Computed values

1. BaCaVF6 (P-31c): r2SCAN+U shifted to the HSE06 gap real part of the refractive index at 589 nm with the electric field perpendicular to c 1.47, refractive index n$_{c}$ at 589 nm 1.46
2. monoclinic TlNpBr$_{5}$ (C2/c, monoclinic): r2SCAN+rVV10 shifted to the HSE06 gap n(589 nm) at 20° from c 2.03, refractive index along the b axis at 589 nm 2.14, refractive index at 589 nm for light polarized at 44° to a 2.17
3. monoclinic KLiSnSe$_{2}$ (C2/m, monoclinic): r2SCAN+rVV10 shifted to the HSE06 gap refractive index at 589 nm for light polarized at 8° to a 2.47, refractive index along the b axis at 589 nm 2.67, 589 nm index of refraction with vibration direction nearly normal to (001) 2.95
4. orthorhombic FeBrCl$_{2}$ (Imma, orthorhombic): r2SCAN+U+rVV10 shifted to the HSE06 gap n$_{a}$(589 nm) 2.81, refractive index along the b axis at 589 nm 2.01, refractive index n$_{c}$ at 589 nm 1.96